* Tl₇Na₂ (space group P3̄1m, No. 162): r2SCAN meta-GGA imaginary part of the dielectric constant due to interband transitions at 3 eV 6.3, imaginary part of the dielectric constant due to interband transitions at 5 eV 2.9
* SnPt₆Y₂ (space group C2/m, No. 12): r2SCAN meta-GGA plasma energy 3.45 eV, rms band velocity at the Fermi level 4.74 ×10⁵ m/s, product of electrical resistivity ρ and carrier mean free path λ 20.6 ×10⁻¹⁶ Ω m², minimum plasma frequency 3.12 eV, largest principal value of ωp 3.79 eV, ρ0λ along the best axis 17.0 ×10⁻¹⁶ Ω m²
* Mg2MnTaO6 (space group P1): r2SCAN+U shear modulus G 90.2 GPa, Young's modulus 230 GPa, ν 0.28, mass density 5.95 g cm⁻³, bulk modulus 167 GPa, universal anisotropy factor AU 0.23
* K2CdAu4S4 (space group Ibam): r2SCAN+SOC energy separation of the spin-split valence bands 0.00 meV, valence-band spin-splitting constant 0.00 eV Å, conduction-electron spin splitting 0.00 meV, spin-splitting coefficient αCB 0.00 eV Å
* Li13In3 (space group Fd-3m): r2SCAN meta-GGA In 5s orbital occupancy per atom 1.4, centre of gravity of the occupied In 5s states with respect to the Fermi energy -5.37 eV, In 5p orbital occupancy per atom 3.4, centre of gravity of the occupied In 5p states with respect to the Fermi energy -1.32 eV
* OsLiRbO₄ (space group I4̄, No. 82): r2SCAN meta-GGA E_f -1.49 eV atom⁻¹
* Sc₆P₃TeS₂ (space group C2/m, No. 12): r2SCAN meta-GGA elastic stiffness C11 198 GPa, elastic stiffness C12 35.3 GPa, elastic stiffness C13 41.2 GPa, elastic stiffness C22 178 GPa, elastic stiffness C23 68.9 GPa, elastic stiffness C33 172 GPa
* In₂CdSe₃S (space group P1, No. 1): r2SCAN+rVV10 electron effective mass m* 0.17 m₀
* LiHI (space group C2/m, No. 12): r2SCAN+rVV10 smallest hydrogen–hydrogen separation d_min 0.74 angstrom, minimum Li–I interatomic distance 2.75 angstrom
* Ir₂ZrSc₂ (space group P3̄m1, No. 164): r2SCAN meta-GGA minimum Zr–Ir interatomic distance 2.75 angstrom, minimum Sc–Ir interatomic distance 2.80 angstrom
* C28H30N4O2S2 (space group P-1): r2SCAN+rVV10 energy above hull (E_hull) 159 meV per atom, cohesive energy 4.92 eV atom⁻¹, mass density 1.43 g cm⁻³
* ZrCr₂Ba₃O₉ (space group C2, No. 5): r2SCAN+U compression modulus 151 GPa